crystal, system, functional, remark, result
subsurface interstitial N under the Rh(111) surface, "the most weakly bound atom of an adsorbed layer of 5.3 N atoms/nm² (3 per cell), with the others left on the surface, most stable site up to 2.15 Å deep", rev-vdW-DF2, -, "N local vibrational mode (LVM) frequency, lowest of three, host frozen 546 cm^-1; median of the three nitrogen vibration frequencies in the rigid-lattice approximation 563 cm^-1; frequency ν of the stiffest of the three localized N modes with the host held fixed 768 cm^-1"
TS for inward diffusion of N at Al-terminated Al3Ta(110), "N areal density 1.4 nm⁻², path endpoints: lowest-energy sites on the surface and up to 2.15 Å below it", rev-vdW-DF2, -, vibrational wavenumber of N in the frozen host (lower of two modes normal to the path) 546 cm^-1; higher frequency of the two N modes orthogonal to the reaction coordinate in a rigid host 689 cm^-1
Ir(111) with N at the transition state for inward diffusion, "N areal density 1.7 nm⁻², path endpoints: lowest-energy sites on the surface and up to 2.15 Å below it", rev-vdW-DF2, -, vibrational wavenumber of N in the frozen host (lower of two modes normal to the path) 732 cm^-1; higher frequency of the two N modes orthogonal to the reaction coordinate in a rigid host 734 cm^-1
atomic N on the Si-terminated tetragonal MoSi2(112) surface, "N areal density 1.2 nm⁻², minimum-energy site", rev-vdW-DF2, -, "N local vibrational mode (LVM) frequency, lowest of three, host frozen 335 cm^-1; median of the three nitrogen vibration frequencies in the rigid-lattice approximation 507 cm^-1; frequency ν of the stiffest of the three localized N modes with the host held fixed 771 cm^-1"
atomic N on the Si-terminated C54-TiSi2(111) surface, "axes a < b < c, the most weakly bound atom of an adsorbed layer of 4.4 N atoms/nm² (3 per cell), with the others left on the surface, most stable site", rev-vdW-DF2, the clean surface is partly reconstructed, "N local vibrational mode (LVM) frequency, lowest of three, host frozen 311 cm^-1; median of the three nitrogen vibration frequencies in the rigid-lattice approximation 383 cm^-1; frequency ν of the stiffest of the three localized N modes with the host held fixed 797 cm^-1"
N absorbed interstitially just beneath the NiAl(110) surface with Al/Ni termination, "N coverage of 1.4 atoms/nm², most favorable site 2.15 to 4.3 Å beneath the surface", rev-vdW-DF2, -, "N local vibrational mode (LVM) frequency, lowest of three, host frozen 392 cm^-1; median of the three nitrogen vibration frequencies in the rigid-lattice approximation 425 cm^-1; frequency ν of the stiffest of the three localized N modes with the host held fixed 703 cm^-1"
N absorbed interstitially just beneath the Al3Sc(111) surface with Al/Sc termination, "N coverage of 1.1 atoms/nm², most favorable site 2.15 to 4.3 Å beneath the surface", rev-vdW-DF2, -, "N local vibrational mode (LVM) frequency, lowest of three, host frozen 397 cm^-1; median of the three nitrogen vibration frequencies in the rigid-lattice approximation 404 cm^-1; frequency ν of the stiffest of the three localized N modes with the host held fixed 510 cm^-1"
an extra N atom in amorphous Ti42Si8N50, "in one cell, at the most stable site, with nearby atoms Si 1.72, Ti 2.09, Ti 2.12, Ti 2.27, Ti 2.60 Å away", r²SCAN, a learned potential made the glass, "ν_min of the three N modes (host fixed) 363 cm^-1; N local vibrational mode (LVM) frequency (middle of three, fixed host) 497 cm^-1; frequency of the highest of three localized N vibrations with the host held fixed 748 cm^-1"
subsurface interstitial N under the Si-terminated IrSi(011) surface, "axes b < a < c, 1.3 N atoms/nm², most stable site 2.15 to 4.3 Å deep", rev-vdW-DF2, "a whole plane shifted sideways, so it may depend on the slab's size", "N local vibrational mode (LVM) frequency, lowest of three, host frozen 482 cm^-1; median of the three nitrogen vibration frequencies in the rigid-lattice approximation 586 cm^-1; frequency ν of the stiffest of the three localized N modes with the host held fixed 756 cm^-1"
an extra N atom in amorphous MoN, "in one cell, at the most stable site, with nearby atoms Mo 1.92, Mo 1.93, Mo 2.26 Å away", r²SCAN, "a most stable site has a host atom moved to another place, and a lower one may have been missed; a learned potential made the glass", "ν_min of the three N modes (host fixed) 306 cm^-1; N local vibrational mode (LVM) frequency (middle of three, fixed host) 527 cm^-1; frequency of the highest of three localized N vibrations with the host held fixed 619 cm^-1"
Ta(110) with N at the transition state for inward diffusion, "N areal density 1.6 nm⁻², path endpoints: lowest-energy sites on the surface and up to 2.15 Å below it", rev-vdW-DF2, -, vibrational wavenumber of N in the frozen host (lower of two modes normal to the path) 449 cm^-1; higher frequency of the two N modes orthogonal to the reaction coordinate in a rigid host 688 cm^-1
single N atom inserted into amorphous TiSi, "in one cell, at the most stable site, with nearby atoms Si 1.84, Ti 2.01, Ti 2.05, Ti 2.13, Ti 2.18, Ti 2.51 Å away", r²SCAN, a learned potential made the glass, "ν_min of the three N modes (host fixed) 331 cm^-1; N local vibrational mode (LVM) frequency (middle of three, fixed host) 550 cm^-1; frequency of the highest of three localized N vibrations with the host held fixed 581 cm^-1"
transition state for diffusion of N into the Al-terminated θ-CuAl2(001) surface, "weakest-bound atom of a 5.5 atoms/nm² N adlayer (4 per supercell), between its preferred adsorption site and its preferred subsurface site in the top 2.15 Å, others still adsorbed", rev-vdW-DF2, the saddle leads to a state with a displaced host atom, vibrational wavenumber of N in the frozen host (lower of two modes normal to the path) 499 cm^-1; higher frequency of the two N modes orthogonal to the reaction coordinate in a rigid host 674 cm^-1
interstitial N atom beneath the W(110) surface, "N coverage of 1.8 atoms/nm², most favorable site 2.15 to 4.3 Å beneath the surface", rev-vdW-DF2, -, "N local vibrational mode (LVM) frequency, lowest of three, host frozen 386 cm^-1; median of the three nitrogen vibration frequencies in the rigid-lattice approximation 405 cm^-1; frequency ν of the stiffest of the three localized N modes with the host held fixed 881 cm^-1"
subsurface N_i in RuAl(100) (Al termination), "nitrogen overlayer of 9.8 atoms/nm² (7 per cell), most loosely bound atom at its most stable interstitial site within a depth of 2.15 Å, others left adsorbed", rev-vdW-DF2, -, "N local vibrational mode (LVM) frequency, lowest of three, host frozen 487 cm^-1; median of the three nitrogen vibration frequencies in the rigid-lattice approximation 534 cm^-1; frequency ν of the stiffest of the three localized N modes with the host held fixed 647 cm^-1"
single N atom inserted into amorphous TaN, "in one cell, at the most stable site, with nearby atoms Ta 2.07, Ta 2.08, Ta 2.10, Ta 2.16, Ta 2.23 Å away", r²SCAN, a learned potential made the glass, "ν_min of the three N modes (host fixed) 577 cm^-1; N local vibrational mode (LVM) frequency (middle of three, fixed host) 619 cm^-1; frequency of the highest of three localized N vibrations with the host held fixed 662 cm^-1"
subsurface N_i below the stepped Mo(321) surface, "N coverage of 1.8 atoms/nm², most favorable site 2.15 to 4.3 Å beneath the surface", rev-vdW-DF2, -, "N local vibrational mode (LVM) frequency, lowest of three, host frozen 383 cm^-1; median of the three nitrogen vibration frequencies in the rigid-lattice approximation 393 cm^-1; frequency ν of the stiffest of the three localized N modes with the host held fixed 804 cm^-1"
single N atom inserted into amorphous WSi2, "one structural model, energetically preferred site, distances to Si: 1.72, 1.74, 1.76 Å", r²SCAN, a learned potential made the glass, "ν_min of the three N modes (host fixed) 326 cm^-1; N local vibrational mode (LVM) frequency (middle of three, fixed host) 757 cm^-1; frequency of the highest of three localized N vibrations with the host held fixed 803 cm^-1"
single N atom inserted into amorphous Ta4N5, "in one cell, at the most stable site, with nearby atoms Ta 1.98, Ta 2.04, Ta 2.26, Ta 2.27, Ta 2.33 Å away", r²SCAN, a learned potential made the glass, "ν_min of the three N modes (host fixed) 389 cm^-1; N local vibrational mode (LVM) frequency (middle of three, fixed host) 527 cm^-1; frequency of the highest of three localized N vibrations with the host held fixed 800 cm^-1"
interstitial N atom beneath the Cu(111) surface, "most stable subsurface site within 2.15 Å of the surface, 2.0 N per nm²", rev-vdW-DF2, -, "N local vibrational mode (LVM) frequency, lowest of three, host frozen 432 cm^-1; median of the three nitrogen vibration frequencies in the rigid-lattice approximation 508 cm^-1; frequency ν of the stiffest of the three localized N modes with the host held fixed 513 cm^-1"